Calculated properties

H-transfer step from adsorbed CH<sub>3</sub>C(CH<sub>2</sub>)C(CH<sub>3</sub>)CH<sub>2</sub>O to the Ru(10-15) surface, CH<sub>3</sub>C(CH<sub>2</sub>)C(CH<sub>3</sub>)CH<sub>2</sub>O* → CH<sub>3</sub>C(CH<sub>2</sub>)C(CH<sub>3</sub>)CHO* + H* | harmonic transition-state theory on RPBE//rev-vdW-DF2 | decadic logarithm of the forward rate coefficient in s⁻¹ at 200 °C 5.7 | decadic logarithm of the forward rate coefficient in s⁻¹ at 300 °C 7.0 | decadic logarithm of the forward rate coefficient in s⁻¹ at 400 °C 8.0 | log10 of the reverse rate coefficient in s⁻¹ per surface site at 300 °C, for unit coverages of the reacting species -0.4
O-transfer step from adsorbed OSiO to the Rh(111) surface, OSiO* → SiO* + O* | harmonic transition-state theory on r²SCAN+rVV10//rev-vdW-DF2 (remark: the same calculation in rev-vdW-DF2 missed its lab check on barriers; the slab's lower magnetic state isn't used) | decadic logarithm of the forward rate coefficient in s⁻¹ at 200 °C 5.2 | decadic logarithm of the forward rate coefficient in s⁻¹ at 300 °C 6.6 | decadic logarithm of the forward rate coefficient in s⁻¹ at 400 °C 7.6 | log10 of the reverse rate coefficient in s⁻¹ per surface site at 300 °C, for unit coverages of the reacting species 6.3
elementary step CHCHCHCHC* + * → CHCCHCHC* + H* on θ-CuAl<sub>2</sub>(001) with Al termination | harmonic transition-state theory on rev-vdW-DF2 (remark: this method missed its lab check on barriers) | decadic logarithm of the forward rate coefficient in s⁻¹ at 200 °C 7.7 | decadic logarithm of the forward rate coefficient in s⁻¹ at 300 °C 8.7 | decadic logarithm of the forward rate coefficient in s⁻¹ at 400 °C 9.4 | log10 of the reverse rate coefficient in s⁻¹ per surface site at 300 °C, for unit coverages of the reacting species 6.4
surface dissociation step CH<sub>3</sub>CH<sub>2</sub>CHC* + * → CH<sub>3</sub>CHCHC* + H* on Al/Ir-terminated IrAl(110) | harmonic transition-state theory on RPBE//rev-vdW-DF2 | decadic logarithm of the forward rate coefficient in s⁻¹ at 200 °C 5.8 | decadic logarithm of the forward rate coefficient in s⁻¹ at 300 °C 7.0 | decadic logarithm of the forward rate coefficient in s⁻¹ at 400 °C 7.8 | log10 of the reverse rate coefficient in s⁻¹ per surface site at 300 °C, for unit coverages of the reacting species 10.1
H-transfer step from adsorbed MoHOCl<sub>3</sub> to the Mo(110) surface, MoHOCl<sub>3</sub>* → MoOCl<sub>3</sub>* + H* | harmonic transition-state theory on r²SCAN+rVV10//rev-vdW-DF2 (remark: the same calculation in rev-vdW-DF2 missed its lab check on barriers; only an estimate, as no saddle converged) | decadic logarithm of the forward rate coefficient in s⁻¹ at 200 °C 8.4 | decadic logarithm of the forward rate coefficient in s⁻¹ at 300 °C 9.3 | decadic logarithm of the forward rate coefficient in s⁻¹ at 400 °C 9.9 | log10 of the reverse rate coefficient in s⁻¹ per surface site at 300 °C, for unit coverages of the reacting species 4.3
cyclo[C(CH<sub>2</sub>CH<sub>3</sub>)(SiCl)CHCHCHCH](ads) → cyclo[C(CH<sub>2</sub>CH<sub>3</sub>)(Si)CHCHCHCH](ads) + Cl(ads) over Si-terminated NiSi<sub>2</sub> (111) | harmonic transition-state theory on r²SCAN+rVV10//rev-vdW-DF2 (remark: the same calculation in rev-vdW-DF2 missed its lab check on barriers) | decadic logarithm of the forward rate coefficient in s⁻¹ at 200 °C 2.1 | decadic logarithm of the forward rate coefficient in s⁻¹ at 300 °C 4.2 | decadic logarithm of the forward rate coefficient in s⁻¹ at 400 °C 5.7 | log10 of the reverse rate coefficient in s⁻¹ per surface site at 300 °C, for unit coverages of the reacting species 3.1
surface dissociation step CH<sub>2</sub>CHCH<sub>2</sub>* + * → CH<sub>2</sub>CHCH* + H* on Al/Rh-terminated RhAl(110) | harmonic transition-state theory on optB88-vdW//rev-vdW-DF2 (remark: the same calculation in rev-vdW-DF2 missed its lab check on barriers) | decadic logarithm of the forward rate coefficient in s⁻¹ at 200 °C 2.3 | decadic logarithm of the forward rate coefficient in s⁻¹ at 300 °C 4.1 | decadic logarithm of the forward rate coefficient in s⁻¹ at 400 °C 5.4 | log10 of the reverse rate coefficient in s⁻¹ per surface site at 300 °C, for unit coverages of the reacting species 8.3
the reaction Cu(acac)* + O* → Cu(CH3C(O)CHC(CH2)O)* + OH* on Cu(111), acac: acetylacetonate | harmonic transition-state theory on optB88-vdW//rev-vdW-DF2 (remark: the same calculation in rev-vdW-DF2 missed its lab check on barriers) | log10 k<sub>fwd</sub> (s⁻¹ per site, unit coverages) at 200 °C 6.1 | log10 k<sub>fwd</sub> (s⁻¹ per site, unit coverages) at 300 °C 7.1 | log10 k<sub>fwd</sub> (s⁻¹ per site, unit coverages) at 400 °C 7.7 | log10 of the reverse rate coefficient in s⁻¹ per surface site at 300 °C, for unit coverages of the reacting species 8.2
the reaction TaH2* + H* → TaH* + H2* on N-terminated ε-TaN(10-11) | harmonic transition-state theory on r²SCAN+rVV10//rev-vdW-DF2 (remark: the same calculation in rev-vdW-DF2 missed its lab check on barriers; freeing the products takes more than this barrier; an earlier saddle may be higher; a reactant or product has no intact minimum) | log10 k<sub>fwd</sub> (s⁻¹ per site, unit coverages) at 200 °C -3.7 | log10 k<sub>fwd</sub> (s⁻¹ per site, unit coverages) at 300 °C -0.7 | log10 k<sub>fwd</sub> (s⁻¹ per site, unit coverages) at 400 °C 1.5
reaction AlH3(N(CH3)3)* → AlH3* + N(CH3)3* on Al/Ni-terminated NiAl(110) precovered with 8.5 CO per nm², surface cell area 0.94 nm² | harmonic transition-state theory on RPBE//rev-vdW-DF2 (remark: only an estimate, as no saddle converged; may be too fast, as any rise to the separated fragments isn't counted; the reactant is unbound in this method, so this means little) | decadic logarithm of the forward rate coefficient in s⁻¹ at 200 °C 9.0 | decadic logarithm of the forward rate coefficient in s⁻¹ at 300 °C 10.0 | decadic logarithm of the forward rate coefficient in s⁻¹ at 400 °C 10.7
H loss from adsorbed cyclo[CH<sub>2</sub>CH<sub>2</sub>CH<sub>2</sub>CHCH] to give adsorbed cyclo[CH<sub>2</sub>CH<sub>2</sub>CHCHCH] and adsorbed H on Sc/Si-terminated ScSi(010) (axes ordered c < a < b) | harmonic transition-state theory on RPBE//rev-vdW-DF2 (remark: the program warned about an electronic state) | decadic logarithm of the forward rate coefficient in s⁻¹ at 200 °C 5.7 | decadic logarithm of the forward rate coefficient in s⁻¹ at 300 °C 6.9 | decadic logarithm of the forward rate coefficient in s⁻¹ at 400 °C 7.9 | log10 of the reverse rate coefficient in s⁻¹ per surface site at 300 °C, for unit coverages of the reacting species 3.6 | base-10 logarithm of the reactive sticking coefficient at 300 °C -10.8
the reaction CCHCH2CC* → CCH2CHC* + C* on Ir(111) | harmonic transition-state theory on r²SCAN+rVV10//rev-vdW-DF2 (remark: the same calculation in rev-vdW-DF2 missed its lab check on barriers) | decadic logarithm of the forward rate coefficient in s⁻¹ at 200 °C -0.7 | decadic logarithm of the forward rate coefficient in s⁻¹ at 300 °C 1.7 | decadic logarithm of the forward rate coefficient in s⁻¹ at 400 °C 3.3 | log10 of the reverse rate coefficient in s⁻¹ per surface site at 300 °C, for unit coverages of the reacting species -1.4
dissociation of Mo(NH<sub>2</sub>)(HF)F* into Mo(NH<sub>2</sub>)F* and HF* on Mo/N-terminated β-Mo<sub>2</sub>N(001) | harmonic transition-state theory on r²SCAN+rVV10//rev-vdW-DF2 (remark: the same calculation in rev-vdW-DF2 missed its lab check on barriers) | decadic logarithm of the forward rate coefficient in s⁻¹ at 200 °C 11.2 | decadic logarithm of the forward rate coefficient in s⁻¹ at 300 °C 11.5 | decadic logarithm of the forward rate coefficient in s⁻¹ at 400 °C 11.7 | log10 of the reverse rate coefficient in s⁻¹ per surface site at 300 °C, for unit coverages of the reacting species 11.8
SiF<sub>4</sub>(ads) → SiF<sub>3</sub>(ads) + F(ads) on Si-terminated TaSi<sub>2</sub>(10-12) | harmonic transition-state theory on optB88-vdW//rev-vdW-DF2 (remark: the same calculation in rev-vdW-DF2 missed its lab check on barriers) | decadic logarithm of the forward rate coefficient in s⁻¹ at 200 °C 5.1 | decadic logarithm of the forward rate coefficient in s⁻¹ at 300 °C 6.2 | decadic logarithm of the forward rate coefficient in s⁻¹ at 400 °C 7.0 | log10 of the reverse rate coefficient in s⁻¹ per surface site at 300 °C, for unit coverages of the reacting species 4.2 | base-10 logarithm of the reactive sticking coefficient at 300 °C -6.3
HI* + * → H* + I* on Si-terminated Mo<sub>3</sub>Si(110), with * a surface site | harmonic transition-state theory on r²SCAN+rVV10//rev-vdW-DF2 (remark: the same calculation in rev-vdW-DF2 missed its lab check on barriers) | decadic logarithm of the forward rate coefficient in s⁻¹ at 200 °C 11.9 | decadic logarithm of the forward rate coefficient in s⁻¹ at 300 °C 12.1 | decadic logarithm of the forward rate coefficient in s⁻¹ at 400 °C 12.2 | log10 of the reverse rate coefficient in s⁻¹ per surface site at 300 °C, for unit coverages of the reacting species 3.7 | base-10 logarithm of the reactive sticking coefficient at 300 °C 0.0
the reaction Al(N(CH3)2)2* + CoCl2* → Al(N(CH3)2)2Cl* + CoCl* on Al/Co-terminated CoAl(110) | harmonic transition-state theory on rev-vdW-DF2 (remark: this method missed its lab check on barriers; a lower minimum lies just before the saddle) | log10 k<sub>fwd</sub> (s⁻¹ per site, unit coverages) at 200 °C 7.7 | log10 k<sub>fwd</sub> (s⁻¹ per site, unit coverages) at 300 °C 8.6 | log10 k<sub>fwd</sub> (s⁻¹ per site, unit coverages) at 400 °C 9.2
CH<sub>3</sub>N(CH<sub>2</sub>)CHC(CH<sub>2</sub>)O* decomposition to CH<sub>3</sub>NCHC(CH<sub>2</sub>)O* + CH<sub>2</sub>* on an Ni-terminated δ-Ni<sub>2</sub>Si(100) slab with axes labelled so that b < a < c | harmonic transition-state theory on RPBE//rev-vdW-DF2 | decadic logarithm of the forward rate coefficient in s⁻¹ at 200 °C 1.6 | decadic logarithm of the forward rate coefficient in s⁻¹ at 300 °C 3.7 | decadic logarithm of the forward rate coefficient in s⁻¹ at 400 °C 5.1 | log10 of the reverse rate coefficient in s⁻¹ per surface site at 300 °C, for unit coverages of the reacting species 2.2
Langmuir–Hinshelwood step Al(N(CH<sub>3</sub>)<sub>2</sub>)2* + TiF<sub>4</sub>* → Al(N(CH<sub>3</sub>)<sub>2</sub>)2F* + TiF<sub>3</sub>* on the Al-terminated Al<sub>3</sub>Ti(110) slab | harmonic transition-state theory on rev-vdW-DF2 (remark: this method missed its lab check on barriers) | log10 k<sub>fwd</sub> (s⁻¹ per site, unit coverages) at 200 °C 7.0 | log10 k<sub>fwd</sub> (s⁻¹ per site, unit coverages) at 300 °C 8.0 | log10 k<sub>fwd</sub> (s⁻¹ per site, unit coverages) at 400 °C 8.7 | log10 of the reverse rate coefficient in s⁻¹ per surface site at 300 °C, for unit coverages of the reacting species 11.5
step in which adsorbed CHC and adsorbed O react to give adsorbed C2 and adsorbed OH on Co(0001) | harmonic transition-state theory on optB88-vdW//rev-vdW-DF2 (remark: the same calculation in rev-vdW-DF2 missed its lab check on barriers) | log10 k<sub>fwd</sub> (s⁻¹ per site, unit coverages) at 200 °C -2.3 | log10 k<sub>fwd</sub> (s⁻¹ per site, unit coverages) at 300 °C 0.4 | log10 k<sub>fwd</sub> (s⁻¹ per site, unit coverages) at 400 °C 2.3 | log10 of the reverse rate coefficient in s⁻¹ per surface site at 300 °C, for unit coverages of the reacting species 7.0
reaction TiCpCl3* + H* → TiCpCl2* + HCl* on Al-terminated γ-TiAl(110) | harmonic transition-state theory on r²SCAN+rVV10//rev-vdW-DF2 (remark: the same calculation in rev-vdW-DF2 missed its lab check on barriers; the energy of spin polarization is rev-vdW-DF2's; probably too high; only an estimate, as no saddle converged; the slab's lower magnetic state isn't used) | log10 k<sub>fwd</sub> (s⁻¹ per site, unit coverages) at 200 °C 4.5 | log10 k<sub>fwd</sub> (s⁻¹ per site, unit coverages) at 300 °C 6.2 | log10 k<sub>fwd</sub> (s⁻¹ per site, unit coverages) at 400 °C 7.4 | log10 of the reverse rate coefficient in s⁻¹ per surface site at 300 °C, for unit coverages of the reacting species 13.1
the reaction SiH3Cl* → SiH3* + Cl* on Si-terminated tetragonal MoSi2(112) | harmonic transition-state theory on optB88-vdW//rev-vdW-DF2 (remark: the same calculation in rev-vdW-DF2 missed its lab check on barriers) | decadic logarithm of the forward rate coefficient in s⁻¹ at 200 °C 7.2 | decadic logarithm of the forward rate coefficient in s⁻¹ at 300 °C 7.9 | decadic logarithm of the forward rate coefficient in s⁻¹ at 400 °C 8.4 | log10 of the reverse rate coefficient in s⁻¹ per surface site at 300 °C, for unit coverages of the reacting species -2.3 | base-10 logarithm of the reactive sticking coefficient at 300 °C -3.9
reaction H2O* + O* → 2 OH* on Ni/Si-terminated NiSi(010) (axes b < a < c) | harmonic transition-state theory on r²SCAN+rVV10//rev-vdW-DF2 (remark: the same calculation in rev-vdW-DF2 missed its lab check on barriers) | log10 k<sub>fwd</sub> (s⁻¹ per site, unit coverages) at 200 °C 10.9 | log10 k<sub>fwd</sub> (s⁻¹ per site, unit coverages) at 300 °C 11.1 | log10 k<sub>fwd</sub> (s⁻¹ per site, unit coverages) at 400 °C 11.3 | log10 of the reverse rate coefficient in s⁻¹ per surface site at 300 °C, for unit coverages of the reacting species 4.4
reaction Si3H8* + Cl* → SiH3SiH2SiH2* + HCl* on Si-terminated ZrSi2(021) (axes c < a < b) | harmonic transition-state theory on r²SCAN+rVV10//rev-vdW-DF2 (remark: the same calculation in rev-vdW-DF2 missed its lab check on barriers; a pose with a barely broken bond is lower; a lower minimum lies just before the saddle; probably too high; only an estimate, as no saddle converged; further bonds break past the saddle) | log10 k<sub>fwd</sub> (s⁻¹ per site, unit coverages) at 200 °C 6.1 | log10 k<sub>fwd</sub> (s⁻¹ per site, unit coverages) at 300 °C 7.5 | log10 k<sub>fwd</sub> (s⁻¹ per site, unit coverages) at 400 °C 8.5
reaction CpH* → (Cp)* + H* on Si-terminated TiSi(210) (axes b < c < a) | harmonic transition-state theory on rev-vdW-DF2 (remark: this method missed its lab check on barriers; the saddle is mainly another motion than the bond's breaking) | decadic logarithm of the forward rate coefficient in s⁻¹ at 200 °C 9.8 | decadic logarithm of the forward rate coefficient in s⁻¹ at 300 °C 10.4 | decadic logarithm of the forward rate coefficient in s⁻¹ at 400 °C 10.8 | log10 of the reverse rate coefficient in s⁻¹ per surface site at 300 °C, for unit coverages of the reacting species 3.7 | base-10 logarithm of the reactive sticking coefficient at 300 °C -0.1